{"formula": "beta-SnS", "case": "(001) plane strained biaxially by +2%", "xc": "DFT-r2SCAN", "ΔE vs. the undeformed cell [meV per atom]": 3.189, "mean in-plane stress (negative in compression) [GPa]": 1.035}
{"formula": "In5P2Bi2Sb", "sg": "C2", "case": "+0.75% biaxial strain in the (001) plane", "xc": "SG4", "ΔE vs. the undeformed cell [meV per atom]": 0.701, "mean in-plane stress (negative in compression) [GPa]": 0.478}
{"formula": "orthorhombic Cu₂ZnGeS₄", "case": "+0.8% axial strain in the [010] direction", "xc": "MACE-MPA-0+D3(BJ) (machine-learned potential)", "ΔE vs. the undeformed cell [meV per atom]": 0.300, "uniaxial tensile stress (negative in compression) [GPa]": 0.657}
{"formula": "Ca3GeO5", "sg": "P-43m", "case": "-1.5% biaxial strain in the (001) plane, other dimensions held", "xc": "rigid-ion Morse (force field)", "ΔE vs. the undeformed cell [meV per atom]": 4.252, "mean in-plane stress (negative in compression) [GPa]": -3.193}
{"formula": "CaLaIr4As4", "sg": "P4/mmm", "case": "+1.5% biaxial strain in the (001) plane", "xc": "PET-MAD-S 1.6 (machine-learned potential)", "ΔE vs. the undeformed cell [meV per atom]": 5.199, "mean in-plane stress (negative in compression) [GPa]": 3.094}
{"formula": "tetragonal Ta₅Nb₂", "sg": "No. 139", "case": "(001) plane strained biaxially by -3%", "xc": "PET-OMAD-S (machine-learned potential)", "ΔE vs. the undeformed cell [meV per atom]": 14.96, "mean in-plane stress (negative in compression) [GPa]": -5.495}
{"formula": "Mn3FeCo2Ni6", "sg": "Pmm2", "case": "+1% biaxial strain in the (001) plane", "xc": "MEAM (force field)", "ΔE vs. the undeformed cell [meV per atom]": 2.153, "mean in-plane stress (negative in compression) [GPa]": 3.018}
{"formula": "Sb4S3", "sg": "R-3m", "case": "+1% biaxial strain in the (0001) plane", "xc": "rev-vdW-DF2", "ΔE vs. the undeformed cell [meV per atom]": 1.372, "mean in-plane stress (negative in compression) [GPa]": 0.845}
{"formula": "rhombohedral NiCo₃Ge₃Si", "sg": "No. 146", "case": "(10-10) plane strained biaxially by -2.4%", "xc": "PET-MAD-S 1.6 (machine-learned potential)", "ΔE vs. the undeformed cell [meV per atom]": 12.46, "mean in-plane stress (negative in compression) [GPa]": -7.515}
{"formula": "tetragonal Pt₉AuSn₂", "sg": "No. 123", "case": "(001) biaxial strain, ε∥ = +3%, ε⊥ = 0", "xc": "PET-OMat-S (machine-learned potential)", "ΔE vs. the undeformed cell [meV per atom]": 34.09, "mean in-plane stress (negative in compression) [GPa]": 10.19}
{"formula": "hcp Co", "sg": "P63/mmc", "case": "-0.8% uniaxial strain along [1-100]", "xc": "MEAM (force field)", "ΔE vs. the undeformed cell [meV per atom]": 0.547, "uniaxial tensile stress (negative in compression) [GPa]": -1.992}
{"formula": "monoclinic Mg₂Cd₄Se₂S₃Te", "sg": "No. 8", "case": "+5.4% [100]/[010] shear strain", "xc": "SevenNet-l3i5+D3(BJ) (machine-learned potential)", "ΔE vs. the undeformed cell [meV per atom]": 3.815, "shearing stress (τ) [GPa]": 0.831}
{"formula": "orthorhombic Sc₂Te₃", "sg": "No. 70", "case": "(100) plane strained biaxially by +1%", "xc": "DFT-r2SCAN", "ΔE vs. the undeformed cell [meV per atom]": 1.407, "mean in-plane stress (negative in compression) [GPa]": 0.776}
{"formula": "Cu4Al", "sg": "P213", "case": "+3% biaxial strain in the (001) plane", "xc": "DFT-r2SCAN", "remark": "doubtful", "ΔE vs. the undeformed cell [meV per atom]": 10.36}
{"formula": "trigonal BaNbP₂O₈", "sg": "No. 164", "case": "+3.38% [0001]/[1-100] shear strain", "xc": "SevenNet-0 (machine-learned potential)", "ΔE vs. the undeformed cell [meV per atom]": 0.460, "shearing stress (τ) [GPa]": 0.063}
{"formula": "orthorhombic Cd₃CaO₄", "sg": "No. 65", "case": "(001) biaxial strain, ε∥ = +1%, ε⊥ = 0", "xc": "DFT-r2SCAN", "ΔE vs. the undeformed cell [meV per atom]": 2.363, "mean in-plane stress (negative in compression) [GPa]": 3.023}